According to r²SCAN, ordered In0.5Ga0.25Al0.25P [P1, #1] (P1 order with 58% unlike pairs) (remark: doubtful: it includes the strain energy of another functional's geometry) has an energy relative to the Cm order with 46% unlike pairs of -11.45 meV/atom.
According to HSEsol, InGaAl2Sb4 [P1] (P1 order with 54% unlike pairs) (remark: doubtful: it includes the strain energy of another functional's geometry) has an energy relative to the Cm order with 46% unlike pairs of 5.104 meV/atom.
At the PBE level, ordered Cd0.25Hg0.25Zn0.5S [P1, #1] (P1 order with 54% unlike pairs) (remark: doubtful: it includes the strain energy of another functional's geometry) shows an energy relative to the Cm order with 46% unlike pairs of -20.21 meV/atom.
At the PBE level, In4NPAs2 [P1, #1] (P1 order with 50% unlike pairs) (remark: doubtful: it relaxed to a cell whose proportions differ from the given one's by over 8%) shows an energy relative to the Cm order with 46% unlike pairs of -8.872 meV/atom.